First-principles data

Calculations on Fe9Ge [C2/m] with MS0 yield a total magnetic moment per atom of 2.10 Bohr magnetons per atom.

With DFT-PBEsol, we obtain for Co2RuNi2Al5 [#99] a total magnetic moment per atom of 0.02 Bohr magnetons per atom.